Calculated properties

DFT (PBEsol) gives silver substituting for gold (Ag(Au)) in LaAu (Cmcm) (-0.5% biaxial strain in the (001) plane, 1/12 doping) a lattice constant a of 3.912 Å, a lattice parameter b of 11.31 Å, a unit-cell edge length c of 4.798 Å, an average distance from the dopant site to its 9 nearest neighbors of 3.151 Å and a relative change in mean atomic volume of 0.222 %. DFT (PBE) gives the (100) facet of t-zirconium(IV) oxide (t_film = 7.2 Å) a calculated minimum direct band gap of 3.559 eV. When ZrO2 (tetragonal, P42/nmc) is measured, the smallest direct gap is 5.87 eV (film, nanostructure, 5 nm layers in Al2O3 nanolaminate, Al2O3 absorption subtracted, optical transmission and reflection). HSE06@PBE predicts that a (10-10)-oriented film of silicon(IV) oxide (approximately 7 Å thick, with S on the outermost O sites) has a calculated band gap E_g of 2.6 eV. HSE06@PBE gives the (010) surface of In3Al2P4Sb (Cm) (4.1 Å film) an E_vac − E_VBM of 5.9 eV.